Computed values

Q: What does r²SCAN give for interphase-boundary diffusion of Cl along coincidence-matched Mo(110)/N-terminated WC-prototype TaN(0001) (domain-matched at 15:14 surface unit cells, 0.4° twist, TaN carrying strains of 1.4% and -0.7%) (remark: this method missed its lab check; an idealized interface)?
A: The Ea along [-111], with any defect formation energy included is 3.88 eV, the Ea along [1-12], with any defect formation energy included is 2.83 eV, the change in diffusion activation energy from bulk to boundary (direction of lowest activation energy) is -0.23 eV and the activation energy of the triple product sδD_gb minus that of bulk diffusion (easiest direction) is -1.75 eV.

Q: What does r²SCAN give for Al diffusion along the Σ5 (210)[001] symmetric tilt grain boundary in fcc Ir (remark: this method missed its lab check)?
A: The Ea along [001], with any defect formation energy included is 2.57 eV, the Ea along [1-20], with any defect formation energy included is 3.22 eV, the change in diffusion activation energy from bulk to boundary (direction of lowest activation energy) is -1.53 eV and the activation energy of the triple product sδD_gb minus that of bulk diffusion (easiest direction) is -1.94 eV.

Q: What does GGA-PBEsol give for Mo diffusion in bulk Rh (remark: the same calculation in r2SCAN missed its lab check)?
A: The activation enthalpy of diffusion, including any defect formation enthalpy is 4.23 eV.

Task: estimate the GGA-PBEsol result for Mo diffusion along the Σ3 (111)[1-10] symmetric tilt grain boundary in bcc W (remark: the same calculation in r2SCAN missed its lab check).
Answer: Ea along [1-10], with any defect formation energy included 2.09 eV, Ea along [11-2], with any defect formation energy included 2.09 eV, change in diffusion activation energy from bulk to boundary (direction of lowest activation energy) -3.01 eV and activation energy of the triple product sδD_gb minus that of bulk diffusion (easiest direction) -3.12 eV

Task: estimate the r²SCAN result for N diffusion along the Σ7 (321)[-111] symmetric tilt grain boundary in bcc Mo (remark: this method missed its lab check).
Answer: Ea along [-111], with any defect formation energy included 0.44 eV, Ea along [1-45], with any defect formation energy included 2.16 eV, change in diffusion activation energy from bulk to boundary (direction of lowest activation energy) -0.36 eV and activation energy of the triple product sδD_gb minus that of bulk diffusion (easiest direction) -2.09 eV